{"formula": "lone yttrium atom on a free-standing one-layer 1T-PtS2 membrane with two S vacancies, one in each face and as near each other as possible", "case": "at its deepest site", "xc": "r2SCAN+rVV10", "remark": "a lower state that displaces an atom of the sheet isn't counted", "distance from the sheet's mid-plane [Å]": 1.68, "Bader charge of Y [e]": 1.93, "Hirshfeld moment of Y [μB]": 0.00, "net spin moment [μB]": 1, "shortest Y-Pt distance [Å]": 2.53, "shortest Y-S distance [Å]": 2.64}
{"formula": "amorphous oxide with a metal composition of In:Ga:Zn = 10:1:1", "case": "In atom (bonded to 6 O; 3.56 Å from the defect) at interstitial H (charge +1; as a hydroxyl; nearest metals Zn at 2.5 Å, In at 2.7 Å, In at 2.8 Å, In at 2.8 Å and In at 3.4 Å)", "xc": "r²SCAN", "remark": "such values missed their lab check, which had only other elements; a learned potential made the glass", "quadrupole coupling C_Q of ¹¹⁵In [MHz]": 241, "field-gradient asymmetry η": 0.48}
{"formula": "SiHCl3* dissociation into SiHCl2* and Cl* on Si-terminated NbSi2(10-12) with 6.5 preadsorbed Br atoms per nm²", "case": "1.53 nm² cell", "xc": "optB88-vdW//rev-vdW-DF2", "remark": "the same calculation in rev-vdW-DF2 missed its lab check on clean surfaces' barriers; the surface itself rearranges; the layer rearranges into a higher form than its reference, and a lower one may exist", "activation barrier from the adsorbed reactant [eV]": 2.78, "reverse activation barrier from the separately adsorbed products [eV]": 2.08, "energy of the transition state relative to the gas-phase reactant [eV]": 2.32}
{"formula": "YF3(010) with a single YF3 unit added", "case": "reaction Y(hfac)3* → Y(hfac)3(g) at the added Y atom (originally bonded to 6 F), 1.66 nm² cell", "xc": "r2SCAN+rVV10", "remark": "not checked against measurements", "desorption energy of the etch product [eV]": 2.78}
{"formula": "gas-phase reaction Ru(C2H5)Cp(CO)2 + Si(O)(OSiH3)2 → Ru(OSi(OSiH3)2(CH2CH3))Cp(CO)2", "case": "second reactant: a molecular model of a silanone, which is an Si=O; surface modeled: silica", "xc": "ωB97M-V//ωB97X-D3(BJ)", "remark": "not checked against measurements", "reaction enthalpy at 298 K [kJ/mol]": -217.4, "Gibbs energy of reaction at 100 °C and 1 bar [kJ/mol]": -143.0, "Gibbs energy of reaction at 200 °C and 1 bar [kJ/mol]": -122.4, "Gibbs energy of reaction at 300 °C and 1 bar [kJ/mol]": -101.8, "Gibbs energy of reaction at 400 °C and 1 bar [kJ/mol]": -81.3}
{"formula": "Si (elemental silicon)", "sg": "Fd-3m", "case": "interstitial W at the Frank partial of vacancy type, Burgers vector 1/3⟨111⟩, line along ⟨110⟩, fault plane (111), core structure: 5/7 ring, with every atom fourfold, one defect per 15.4 Å of line", "xc": "dielectric-dependent r2SCAN hybrid on r2SCAN geometries", "remark": "the same calculation in r2SCAN missed its lab check", "binding energy to the dislocation (positive if they attract, charge 0) [eV]": 1.58}
{"formula": "a-InGaZnO4 (low density, 5.53 g/cc)", "case": "In atom (neighbours O at 2.13, 2.17 and 2.17 Å; H at 2.04 Å; nearest metal Ga at 3.35 Å; 2.04 Å from the defect) with the most spin in its sphere at an O vacancy holding one H (charge 0; as H on metal; the missing O was bonded to 4 In; nearest metals In at 2.2 Å, In at 2.3 Å, In at 2.6 Å, In at 2.7 Å and Ga at 3.6 Å)", "xc": "LAK on r2SCAN geometries", "remark": "not checked against measurements; a learned potential made the glass; the isotropic part lacks core polarization; this form is never the stable one in HSE06", "isotropic ¹¹⁵In hyperfine coupling [MHz]": 6496, "principal ¹¹⁵In hyperfine value (smallest in size) [MHz]": 6411, "principal ¹¹⁵In hyperfine value (middle in size) [MHz]": 6422, "principal ¹¹⁵In hyperfine value (largest in size) [MHz]": 6657}
{"formula": "bond cleavage in HCOOH* to yield CHOH* and O* on Ru(0001) with an acetylacetonate adlayer of 2.5 ligands nm⁻²", "case": "1.59 nm² cell, acac: acetylacetonate", "xc": "harmonic transition-state theory on optB88-vdW//rev-vdW-DF2", "remark": "the same calculation in rev-vdW-DF2 missed its lab check on clean surfaces' barriers; any barrier to entering the layer is left out", "log10 of the reaction probability per collision from the gas (300 °C, if the layer doesn't block it)": -4.9}
{"formula": "Si0.5Ge0.5(100) bearing OH at the Si end and H at the Ge end of each dimer, zigzagging along the dimer row", "case": "band of the antisymmetric Hf-Cl stretch of Cl bonded to Hf (mixed with the motion of the slab's own bonds; 2 modes per cell) at the reacting site after the step O-H* + HfCl4 → O-HfCl3* + HCl, 1.2 nm² cell", "xc": "r2SCAN+rVV10", "remark": "one random arrangement of the alloy; the product may have lower forms; less sure, as it couples to atoms that were held", "harmonic wavenumber of the band's lowest mode [cm-1]": 377, "harmonic wavenumber of the band's highest mode [cm-1]": 397, "harmonic wavenumber (as seen by a field normal to the surface) [cm-1]": 396, "harmonic wavenumber (as seen by a field parallel to the surface) [cm-1]": 386}
{"formula": "amorphous In-Zn oxide (In:Zn = 2:1)", "case": "O atom (neighbours In at 2.10 Å (which has 5 O), In at 2.11 Å (3 O), In at 2.29 Å (6 O); 2.41 Å from the defect) at an O vacancy (charge 0; the missing O was bonded to 4 In; nearest metals In at 1.7 Å, In at 2.4 Å, In at 2.5 Å, In at 2.8 Å and Zn at 3.7 Å), 1 eV broadening, energy scale calibrated to ZnO's measured peak", "xc": "r2SCAN with a full core hole", "remark": "not checked against measurements; a learned potential made the glass; includes a lasting rearrangement of the glass", "peak cross-section of the O K-edge absorption (1st of 4 peaks) [Mb]": 0.34, "peak cross-section of the O K-edge absorption (2nd of 4 peaks) [Mb]": 0.81, "peak cross-section of the O K-edge absorption (3rd of 4 peaks) [Mb]": 0.79, "peak cross-section of the O K-edge absorption (4th of 4 peaks) [Mb]": 0.36}
{"formula": "amorphous Zr2Al2O7", "case": "reaction Zr-O + HBr → Zr-Br + H-O of one molecule with one Zr-O bond, at one 2.19 Å bond picked as typical, with the attacked Zr bonded to 7 O, and the leaving O to 1 Al and 3 Zr at angles of 101°, 105° and 114° to the bond, at the transition state", "xc": "r2SCAN+rVV10", "remark": "a learned potential made the glass; other bonds change too; the highest of 2 saddles; the attacked bond doesn't fully break", "Bader charge of the attacked Zr [e]": 2.58, "Bader charge of the leaving O [e]": -1.46, "Bader charge of the molecule's Br [e]": -0.20, "Bader charge of the transferred H [e]": 0.07}
{"formula": "amorphous Ga-Zn oxide (Ga:Zn = 1:5)", "case": "O atom (bonded to 4 Zn; 3.24 Å from the defect) (the lower in coupling of 2 such) at an O vacancy (charge 0; the missing O was bonded to 4 Zn; nearest metals Zn at 1.5 Å, Zn at 1.5 Å, Zn at 1.9 Å, Zn at 2.4 Å and Zn at 3.4 Å)", "xc": "LAK on r2SCAN geometries", "remark": "such values missed their lab check; a learned potential made the glass", "quadrupole coupling C_Q of ¹⁷O [MHz]": 1.59}
{"formula": "ordered In0.25Al0.75As", "sg": "P-43m", "case": "gold atom occupying an aluminum lattice site (Au_Al), an ordered alloy", "xc": "DD-RSH-CAM", "zero phonon line (hole capture at charge -2) [eV]": 1.19, "relaxation energy (hole capture at charge -2) [eV]": 0.17, "mean phonon energy (hole capture at charge -2) [meV]": 24, "lower bound on the Huang Rhys factor (hole capture at charge -2)": 6.8, "classical barrier to nonradiative capture (hole capture at charge -2) [eV]": 1.59, "emission peak if radiative (hole capture at charge -2) [eV]": 1.02}
{"formula": "W at the coincidence boundary between Rh (111) and Ti (0001)", "case": "one solute atom per 1.00 nm², matched at 16:13 surface cells, rotated by 13.9°, Ti strained by 1.6% and 1.6%", "xc": "r²SCAN", "remark": "this method missed its lab check; an idealized interface, with no sites tried inside the Ti; the conductor would break within itself first", "Rice-Wang change in the work of separation per solute atom (negative if embrittling) (solute on the Ti fracture surface) [eV]": 3.54, "change in the work of separation per area (solute on the Ti fracture surface) [J/m²]": 0.57}
{"formula": "the reaction HI* → H* + I* on Ir(111) precovered with 1.9 (Cp) per nm²", "case": "1.61 nm² cell", "xc": "RPBE//rev-vdW-DF2", "remark": "the layer has a lower arrangement that the search missed; counts from the reactant's rearranged layer; the top may be too high, as its layer is in a higher form than the reactant's; the saddle is mainly another motion than the bond's breaking", "reverse activation barrier from the separately adsorbed products [eV]": 1.71}
{"formula": "AlI on η2-CuAl(001) with mixed Al/Cu termination (cell axes ordered b < c < a)", "xc": "r2SCAN+rVV10//rev-vdW-DF2", "remark": "the same calculation in rev-vdW-DF2 missed its lab check", "adsorption energy (negative if bound) [eV]": -2.36, "formation energy (against Al(s), HI(g) and H2(g)) [eV]": -1.50}
{"formula": "gas-phase reaction between W(CH3)6 and CH3 yielding W(CH2)(CH3)5 and CH4 by abstraction", "xc": "transition-state theory with Eckart tunneling on ωB97M-V//ωB97X-D3(BJ)", "remark": "not checked against measurements", "log10 of the reaction probability per collision (100 °C, high-pressure limit)": -8.1, "log10 of the reaction probability per collision (200 °C, high-pressure limit)": -7.3, "log10 of the reaction probability per collision (300 °C, high-pressure limit)": -6.7, "log10 of the reaction probability per collision (400 °C, high-pressure limit)": -6.3}
{"formula": "amorphous In-Ga-Zn oxide (In:Ga:Zn = 1:2:1)", "case": "In atom (bonded to 6 O at 2.12 to 2.30 Å), defect-free, quenched sample 6", "xc": "r²SCAN", "remark": "such values missed their lab check, which had only other elements; a learned potential made the glass; the sign means little, as η is near 1", "quadrupole coupling C_Q of ¹¹⁵In [MHz]": 185, "field-gradient asymmetry η": 0.95}
{"formula": "germanium (space group Fd-3m) with a substitutional oxygen concentration of 1.4×10²¹ atoms/cm³ (3.12 at.%)", "case": "periodic array of neutral dopants, at the undoped r2SCAN lattice, site symmetry mm2, no spin-orbit coupling, conduction band edge taken at L", "xc": "HSE06 on r2SCAN geometries", "remark": "not checked against measurements; the host is distorted throughout the cell; another form is close in energy, and other methods may prefer it; its carriers are neither clearly free nor bound", "energy of the conduction valley at Γ relative to the band edge (undoped host) [eV]": -0.047, "change on doping in the energy of the conduction valley at Γ relative to the band edge [eV]": -0.048, "energy of the conduction valley at 0.81 of the way from Γ to X relative to the band edge (undoped host) [eV]": 0.323, "change on doping in the energy of the conduction valley at 0.81 of the way from Γ to X relative to the band edge [eV]": -0.211}
{"formula": "Al2SiO5 in the amorphous state", "case": "reaction Si-O + H2 → Si-H + H-O of one molecule with one Si-O bond, at one 1.64 Å bond picked as typical, with the attacked Si bonded to 4 O, and the leaving O to 1 Si and 2 Al at angles of 128° and 132° to the bond", "xc": "rev-vdW-DF2 on r2SCAN+rVV10 geometries", "remark": "the same calculation in r2SCAN+rVV10 missed its lab check on reaction energies; a learned potential made the glass; other bonds change too; the search is unsure in glasses with a metal", "reaction energy (from the free gas and the empty glass, negative if favourable) [eV]": 1.43}
{"formula": "amorphous oxide with a metal composition of In:Ga:Zn = 1:4:1", "case": "Ga atom (bonded to 4 O; 3.80 Å from the defect) at an O vacancy (charge +2; the missing O was bonded to 2 Ga and 1 Zn; nearest metals Ga at 1.6 Å, Ga at 2.4 Å, Zn at 2.7 Å, Ga at 3.0 Å and Ga at 3.5 Å)", "xc": "r²SCAN", "remark": "not checked against measurements; a learned potential made the glass; includes a lasting rearrangement of the glass; without the cell's charged background, about 0.2 eV higher per unit of positive charge; with the core hole its sign may differ", "initial-state Ga 1s binding-energy shift (relative to its element's mean in the defect-free film) [eV]": 0.12, "initial-state Ga 1s binding-energy shift (relative to the same atom without the defect) [eV]": -0.04}
{"formula": "TaN (tantalum(III) nitride)", "sg": "P-6m2", "case": "chlorine in an interstitial position (Cl_i), Cl takes a site of N and pushes that atom out, under 1 bar each of HCl and H2, if no compound forms", "xc": "RPBE on rescaled r2SCAN geometries", "remark": "not checked against measurements; the small cell strains the interstitial, raising its energy", "log10 of the solubility in Cl atoms per host atom (100 °C)": -140.9, "log10 of the solubility in Cl atoms per host atom (400 °C)": -80.4, "log10 of the solubility in Cl atoms per host atom (800 °C)": -52.3}
{"formula": "amorphous oxide with a metal composition of In:Ga:Zn = 1:3:2", "case": "H atom (neighbours Zn at 1.58 Å (which has 2 O), Ga at 1.83 Å (4 O); nearest O at 2.31 and 2.37 Å) at an O vacancy with one H 2.6 Å away (charge -1; as H on metal; the missing O was bonded to 1 Ga and 3 Zn; the metals nearest to the vacant site are Ga at 1.5 Å, Zn at 1.7 Å, Zn at 1.8 Å, Zn at 3.0 Å and Ga at 3.3 Å)", "xc": "r²SCAN", "remark": "such values missed their lab check, which had only other elements; a learned potential made the glass; metals trap two of the electrons, and in HSE06 such forms are almost never as stable as charge +1", "quadrupole coupling C_Q of ²H [MHz]": 0.078, "field-gradient asymmetry η": 0.18}
{"formula": "ZnO(0001) (wurtzite, hydroxylated, 5.6 bridging OH/nm²)", "case": "Si atom (in Cl5Si2; bonded to 3 Cl and Si) of reacted Si2Cl6 (split into Cl5Si2 (on O) and Cl (on Zn)), coverage 0.92 per nm²", "xc": "r2SCAN ΔSCF on r2SCAN+rVV10 geometries", "remark": "not checked against measurements; the slab has an unscreened polarization field; other products may be lower", "core-level Si 2p3/2 binding-energy shift (relative to Si bonded to 3 Cl and Si in gaseous Si2Cl6) [eV]": -2.67, "initial-state part of the Si 2p3/2 shift (relative to Si bonded to 3 Cl and Si in gaseous Si2Cl6) [eV]": -1.64, "final-state (screening) part of the Si 2p3/2 shift (relative to Si bonded to 3 Cl and Si in gaseous Si2Cl6) [eV]": -1.03}
{"formula": "amorphous gallium-zinc oxide (2:1 Ga:Zn)", "case": "Ga atom (bonded to 5 O at 1.88 to 2.01 Å), defect-free, quenched sample 4", "xc": "HSE06 on r2SCAN geometries", "remark": "such values missed their lab check; a learned potential made the glass", "quadrupole coupling C_Q of ⁷¹Ga [MHz]": 15.6}
{"formula": "solid Os(cod)(C6H4F2) (C6H4F2 has SMILES Fc1ccc(F)cc1)", "case": "molecular crystal, space group P212121, 4 formula units per primitive cell, hypothetical packing copied from the Ru analogue", "xc": "r2SCAN-D4//rev-vdW-DF2", "remark": "the same calculation in rev-vdW-DF2 missed its lab check on differences between like compounds", "static sublimation energy (no vibrations) [kJ/mol]": 97.2, "sublimation enthalpy at 298 K (estimated as the static energy minus 2RT) [kJ/mol]": 92.3, "D4 dispersion part of the static sublimation energy [kJ/mol]": 62.4}
{"formula": "thermal ALD of Ni on Ni(111) from Ni(Me-amd)2, then chd", "case": "doses: 10 Pa for 2 s then 100 Pa for 10 s, with 5 s purges, Me-amd: N,N'-dimethylacetamidinate, chd: 1,3-cyclohexadiene", "xc": "a mean-field microkinetic model on rev-vdW-DF2 (worse than guessing on published processes)", "remark": "this model missed its lab check; the model has no sink for the precursor's carbon, so any that stays limits growth; self-limited growth, with solid C favoured", "net Ni growth per cycle (300 °C) [atoms/nm²]": 0.22, "net Ni growth per cycle (400 °C) [atoms/nm²]": 0.15}
{"formula": "an α-In2Se3-type monolayer of Ga2Se2Te (Se-Ga-Se-Ga-Te from the bottom)", "case": "relaxed from a polar start, fourfold metal below and sixfold above", "xc": "r²SCAN", "remark": "not checked against measurements; another form is lower than the polar one", "lattice constant [Å]": 3.917, "thickness between its outer atomic planes [Å]": 6.41, "height of the middle anion above the metals' mean [Å]": 0.381, "out-of-plane 2D polarization (positive upward) [pC/m]": -6.64, "electrostatic potential step (vacuum above minus below) [V]": -0.750}
{"formula": "the reaction CH3CH2I* → CH3CHI* + H* on Mo(110) precovered with 5.3 I per nm²", "case": "1.12 nm² cell", "xc": "RPBE//rev-vdW-DF2", "remark": "not checked against measurements; the layer rearranges into a higher form than its reference, and a lower one may exist", "reaction energy (each species adsorbed separately) [eV]": 1.01}
{"formula": "AlN (aluminium nitride)", "case": "complex formed by an oxygen atom occupying a nitrogen lattice site and a beryllium atom occupying an aluminum lattice site (O_N–Be_Al), charge 0, atom: O with 3 Al at 1.84 to 1.86 Å, part of the defect", "xc": "PBEsol ΔSCF on r2SCAN geometries", "remark": "such values missed their lab check", "core-level O 1s binding-energy shift (relative to O on N's site at charge +1) [eV]": -1.40}
{"formula": "gaseous Co(CO)2(NO)(thf)", "case": "name: dicarbonyl(nitrosyl)(tetrahydrofuran)cobalt", "xc": "binary-encounter-Bethe (BEB) theory on G0W0 levels//ωB97X-D3(BJ)", "remark": "not checked against measurements; spin-contaminated", "total electron-impact ionization cross section at 8 eV [Å²]": 0.0872, "total electron-impact ionization cross section at 10 eV [Å²]": 0.681, "total electron-impact ionization cross section at 12 eV [Å²]": 1.41, "total electron-impact ionization cross section at 15 eV [Å²]": 3.02, "total electron-impact ionization cross section at 20 eV [Å²]": 7.63, "total electron-impact ionization cross section at 30 eV [Å²]": 15.5}
{"formula": "amorphous oxide with a metal composition of In:Ga:Zn = 3:1:2", "case": "O atom (bonded to 3 In and 1 Zn; to 4 In without the defect; 3.74 Å from the defect) at interstitial H (charge -1; as H on metal; nearest metals Zn at 1.6 Å, Zn at 1.8 Å, Zn at 3.0 Å, Zn at 3.6 Å and Ga at 3.7 Å)", "xc": "HSE06 on r2SCAN geometries", "remark": "such values missed their lab check; a learned potential made the glass; usually not the lowest form at this charge; includes a lasting rearrangement of the glass", "quadrupole coupling C_Q of ¹⁷O [MHz]": 2.52}